DFT results

- CsRb4Br5 (I4/mmm): PET-OMat-S (machine-learned potential) wavenumber of the lowest-lying optical phonon at the Brillouin zone centre (negative if imaginary) 18.39 cm^-1
- Ga4AlN5 (No. 44), substitutional B impurity at the Ga site (site 2 of 2), 5% B: hybrid DFT (HSE06) a 3.136 angstrom, cell length b 15.68 angstrom, c 4.435 angstrom, average bond length at the dopant site (4 nearest neighbors) 1.651 angstrom, relative variation of the volume per atom -2.410 %
- Mg3TaIr4 (No. 123), substitutional Pt impurity at the Ir site, 1 in 16: DFT-PBEsol substitutional energy -0.61 eV
- K2NiF4-type Ba2SnO4: DFT (r2SCAN) (remark: doubtful) directionally averaged hole effective mass (harmonic mean) 1.853 m_0
- LiInF3, (001) film, about 13 Å thick (on the ordered crystal's own axes), with Ga for the outermost In: DFT-PBEsol computed band gap 0.00 eV
- CrZn4 (No. 87): r2SCAN+rVV10 density of states N(E) averaged over approximately E_F ± 0.2 eV 0.276 states/eV per atom, spin polarization ratio near the Fermi energy -13.96 %, maximum atom-resolved spin moment 3.712 μB
- Zr2PdGa (No. 123), (110)-oriented surface, 4.3 Å film: r2SCAN+SOC workfunction 3.75 eV
- Cd5ZnS5Se (No. 8), neutral interstitial Li atom, 36-atom cell, from the pure elements: DFT (r2SCAN) (remark: doubtful) formation energy 0.30 eV